ωB97M-V/SMD//B3LYP-D4 run on oxidative attack of H2O2 on the Ga–N bond of the Ga(OH)2(H2O)–NH2 cluster model of GaN in water, 3 more waters included explicitly, 1 mol dm⁻³ etchant, oxidation proceeds stepwise (remark: this method missed its lab check; includes the metal's uptake of water; the metal may hold too few waters) finished: relative electronic energy of TS1 (Ga–O formation and 2 H transfers, separated reactants taken as zero) = 4.6 kJ mol⁻¹
PBEsol at r²SCAN's lattice run on alpha-Al2O3 in R-3c, C on Al's site next to C on Al's site, charge -2, Ci symmetry, local vibrational mode: the 3rd highest of 5, shared by the defect's C and C (remark: its lab check passed, but had no case like this) finished: ω_harm = 1353 cm-1
RPBE run on stepped Ta(110) surface with a single Ti adatom at a close-packed step (remark: the same calculation in r2SCAN+rVV10 missed its lab check on metal adatoms; functionals disagree on its spin) finished: ΔE_ads at the bottom of the step, from the free atom (negative for exothermic adsorption) = -5.146 eV
r²SCAN+rVV10//rev-vdW-DF2 run on SiCl4* on Si-terminated RhSi(011) (MnP prototype, b < a < c) at a preadsorbed Rh coverage of 20.2 nm⁻², slab area 1.58 × 10⁻¹⁴ cm² per cell (remark: the same calculation in rev-vdW-DF2 missed its lab check on clean surfaces) finished: energy of adsorption (negative = exothermic) = -1.08 eV
r²SCAN+rVV10 run on β-Si3N4(0001) (NH2: 6.0 nm⁻², NH: 6.0 nm⁻²), band of the rock of NH2 bonded to Si (3 modes per cell) at the reacting site before the step N-H* + Ru(EtCp)(dmpd) → N-Ru(EtCp)* + Hdmpd (dmpd = 2,4-dimethylpentadienyl), computational cell 1.5 nm² in area (remark: not checked against measurements) finished: infrared intensity I⊥ (per cell, field perpendicular to the surface plane) = 6.5 km/mol
HSE06 on r²SCAN geometries run on amorphous In-Ga-Zn oxide (In:Ga:Zn = 5:1:3), O atom (bonded to 2 In and 2 Zn; 3.37 Å from the defect) at an O vacancy holding one H (charge -1; as H on metal; the missing O was bonded to 1 In, 1 Ga and 1 Zn; nearest metals Zn at 1.5 Å, In at 2.1 Å, Ga at 2.5 Å, Zn at 3.3 Å and Zn at 3.4 Å) (remark: such values missed their lab check; a learned potential made the glass; it may ionize in a larger cell; metals trap two of the electrons, and in HSE06 such forms are almost never as stable as charge +1; the sign means little, as η is near 1) finished: ¹⁷O NMR quadrupolar coupling parameter C_Q = -1.93 MHz
hybrid DFT (HSE06) run on monoclinic HfO2, strontium–titanium complex (SrHf–TiHf), charge -1, spin 1/2, about C1 symmetry, nucleus: Hf with 7 O at 2.02 to 2.30 Å, 2.13 Å from the atom with the most spin (remark: this charge is never the stable one) finished: atomic spin population (Voronoi partitioning) = -0.002 electrons, atomic d spin population ρd (PAW sphere) = -0.003 electrons
detailed balance with unit sticking on r²SCAN+rVV10//rev-vdW-DF2 run on Mo(N(CH3)2)4 adsorbed on Si-terminated tetragonal MoSi2(112) (remark: the same calculation in rev-vdW-DF2 missed its lab check on binding energies; some starts fell apart, so it may be short-lived) finished: log10 of the thermal desorption rate constant k_des in s⁻¹ at 200 °C = -11.5, log10 of the thermal desorption rate constant k_des in s⁻¹ at 300 °C = -5.5, log10 of the thermal desorption rate constant k_des in s⁻¹ at 400 °C = -1.3
hybrid DFT (HSE06) run on tetragonal rutile SnO2, oxygen-site sulfur (SO), N↑ − N↓ equivalent to 0 μB at q = +6 and 1 μB at q = +5, higher-lying local minimum at q = +5 (remark: it has rearranged away from the named sites; one charge is never the lowest (negative U); the same atoms are lower as another defect; an unsure charge correction) finished: mass-weighted atomic displacement between the relaxed +6 and +5 charge states = 6.04 amu^½ Å, largest atomic displacement between the +6 and +5 charge states = 0.62 Å
hybrid DFT (HSE06) run on zircon-type ZrSiO4, missing oxygen atom (VO), N↑ − N↓ equivalent to 1 μB at q = -1 and 0 μB at q = -2, higher-lying local minimum at q = -1 (remark: the spin is unsure; a lower electronic state was found; such values missed their lab check) finished: relaxation energy in charge state -1, from the equilibrium geometry of charge state -2 = 0.98 eV, Huang–Rhys factor in charge state -1, starting from the geometry of charge state -2 = 28, ħΩ (charge -1, -1/-2 configuration coordinate) = 28 meV, relaxation energy in charge state -2, from the equilibrium geometry of charge state -1 = 0.93 eV, Huang–Rhys factor in charge state -2, starting from the geometry of charge state -1 = 24, ħΩ (charge -2, -1/-2 configuration coordinate) = 31 meV
optB88-vdW//rev-vdW-DF2 run on dissociation step *HfH(NH) → *HfH + *NH on the (100) facet of HfN terminated by both Hf and N (remark: this method puts whole depositions too far uphill) finished: ΔE_rxn (species adsorbed separately) = 2.15 eV
LAK ΔSCF on r²SCAN geometries run on amorphous In-Ga oxide (In:Ga = 2:1), In atom (with a share of the trapped electrons; neighbours O at 2.19, 2.19, 2.20 and 2.23 Å; nearest metal In at 2.77 Å; 4.04 Å from the defect) at interstitial H (charge -1; as a hydroxyl; nearest metals Ga at 2.4 Å, In at 2.7 Å, In at 2.8 Å, Ga at 2.8 Å and In at 3.0 Å) (remark: not checked against measurements; a learned potential made the glass; it may ionize in a larger cell; metals trap two of the electrons, and in HSE06 such forms are almost never as stable as charge +1; without the cell's charged background, about 0.2 eV higher per unit of positive charge) finished: XPS chemical shift ΔEb of the In 3d level relative to its mean in the defect-free film = -0.50 eV
r²SCAN ΔSCF on r²SCAN+rVV10 geometries run on α-cristobalite SiO2(101) surface with 4.9 single silanol groups per nm², C atom (in CH5InN; bonded to 3 H and In) of the adsorbed product of the step O-InMe2* + NH3 → O-InMe(NH2)* + CH4 (earlier: InMe3 binds at O-H and loses Me as CH4), θ = 0.61 nm⁻² (remark: not checked against measurements; the product may have lower forms) finished: C 1s CLS (ref.: C bonded to 3 H and In in InMe3 gas) = 0.75 eV, ground-state (initial-state) contribution to the C 1s binding-energy shift relative to C bonded to 3 H and In in gaseous InMe3 = 1.32 eV, ΔEFS, final-state part of the C 1s CLS referenced to C bound to 3 H and In in gaseous In(CH3)3 = -0.57 eV
ωB97M-V/C-PCM//B3LYP-D4 run on aqueous cleavage of the Sn-O bond of Sn(OH)3-OSn(OH)2CH3 (a cluster model of a tin-oxo resist) by water, hydrolyzed in pure water, 3 more waters included explicitly (remark: this method missed its lab check; includes the metal's uptake of water; the metal may hold too few waters; forms with a further bridge, which can be much lower, were left out) finished: G(product complex) − G(separated reactants) at 25 °C = -42.5 kJ mol⁻¹
LAK ΔSCF on r²SCAN geometries run on amorphous Ga-Zn oxide (Ga:Zn = 1:2), Ga atom (with a share of the trapped electrons; neighbours O at 1.90, 1.91 and 1.94 Å; nearest metal Zn at 2.44 Å; 2.34 Å from the defect) at interstitial H (charge -1; as a hydroxyl; nearest metals Ga at 2.3 Å, Ga at 2.5 Å, Ga at 2.5 Å, Zn at 3.0 Å and Zn at 3.5 Å) (remark: not checked against measurements; a learned potential made the glass; metals trap two of the electrons, and in HSE06 such forms are almost never as stable as charge +1; without the cell's charged background, about 0.2 eV higher per unit of positive charge) finished: XPS chemical shift ΔEb of the Ga 2p level relative to its mean in the defect-free film = -0.82 eV
transition-state theory on PBEsol with r²SCAN+rVV10's prefactor run on single Mn adatom at a type-A step edge (square microfacet) of Cu(111) (remark: the same calculation in r2SCAN+rVV10 missed its lab check on barriers) finished: jump rate per path over the step edge to the lower terrace at 25 °C = 110 s⁻¹, jump rate per path over the step edge to the lower terrace at 100 °C = 12000 s⁻¹, jump rate per path over the step edge to the lower terrace at 250 °C = 2.8e+06 s⁻¹, jump rate per path over the step edge to the lower terrace at 400 °C = 5.5e+07 s⁻¹